We ran ωB97M-V//ωB97X-D3(BJ) on the gas-phase dissociative electron attachment e⁻ + SiCl2(OEt) → SiCl(OEt)⁻ + Cl (remark: not checked against measurements) and found that its thermodynamic energy threshold E_thr at 0 K is 2.24 eV.
When an O atom (bonded to 3 In; to 3 In and 1 Zn without the defect; 1.99 Å from the defect) at interstitial H (charge -1; as a hydroxyl; nearest metals Zn at 2.5 Å, Ga at 2.5 Å, In at 2.6 Å, In at 2.7 Å and Zn at 3.0 Å) in low-density a-InGaZnO4 (ρ = 5.24 g/cm³) is calculated with LAK on r²SCAN geometries (remark: such values missed their lab check; a learned potential made the glass; metals trap two of the electrons, and in HSE06 such forms are almost never as stable as charge +1; includes a lasting rearrangement of the glass), the ¹⁷O NMR quadrupolar coupling parameter C_Q is 2.83 MHz.